Computed values

BaSr2Al5 (space group P63/mmc); r²SCAN (remark: metallic, and in good metals electrons carry most of the heat); bulk over shear modulus: 1.39; longitudinal sound speed: 4.87 km/s; transverse sound speed: 2.95 km/s; mean sound speed: 3.26 km/s; Debye temperature: 323 K; minimum lattice thermal conductivity: 0.66 W/(m K)
tetragonal Sc₃TiPd₄ (space group #139); r²SCAN (remark: metallic, and in good metals electrons carry most of the heat); bulk over shear modulus: 3.67; longitudinal sound speed: 4.87 km/s; transverse sound speed: 2.18 km/s; mean sound speed: 2.46 km/s; Debye temperature: 283 K; minimum lattice thermal conductivity: 0.77 W/(m K)
orthorhombic Na₂Pd(NO₂)₄ (space group #33); r²SCAN; bulk over shear modulus: 2.16; longitudinal sound speed: 3.86 km/s; transverse sound speed: 2.06 km/s; mean sound speed: 2.30 km/s; Debye temperature: 291 K; minimum lattice thermal conductivity: 0.80 W/(m K)
tetragonal MgTaRhIr (space group #119); r²SCAN (remark: metallic, and in good metals electrons carry most of the heat); bulk over shear modulus: 2.22; longitudinal sound speed: 5.12 km/s; transverse sound speed: 2.72 km/s; mean sound speed: 3.04 km/s; Debye temperature: 364 K; minimum lattice thermal conductivity: 0.95 W/(m K)
orthorhombic stannous sulfide (space group #36); r²SCAN+rVV10; bulk over shear modulus: 1.41; longitudinal sound speed: 3.36 km/s; transverse sound speed: 2.03 km/s; mean sound speed: 2.24 km/s; Debye temperature: 230 K; minimum lattice thermal conductivity: 0.49 W/(m K); vs experimental value: SnS (Pnma): longitudinal speed of sound = 3715 m/s (ultrasonic pulse echo), transverse speed of sound = 1701 m/s (ultrasonic pulse echo); SnS (phase not stated): Debye temperature = 270 K (80 K)
rhombohedral CuNi₂SbO₆ (space group #146); r²SCAN+U; bulk over shear modulus: 2.12; longitudinal sound speed: 6.95 km/s; transverse sound speed: 3.74 km/s; mean sound speed: 4.18 km/s; Debye temperature: 572 K; minimum lattice thermal conductivity: 1.7 W/(m K)
tetragonal Pd₅SnSe (space group #123); r²SCAN (remark: metallic, and in good metals electrons carry most of the heat); bulk over shear modulus: 4.84; longitudinal sound speed: 4.16 km/s; transverse sound speed: 1.68 km/s; mean sound speed: 1.90 km/s; Debye temperature: 221 K; minimum lattice thermal conductivity: 0.64 W/(m K)
tetragonal Sc₈GaS₄ (space group #87); r²SCAN (remark: metallic, and in good metals electrons carry most of the heat); bulk over shear modulus: 1.78; longitudinal sound speed: 6.40 km/s; transverse sound speed: 3.63 km/s; mean sound speed: 4.03 km/s; Debye temperature: 442 K; minimum lattice thermal conductivity: 1.0 W/(m K)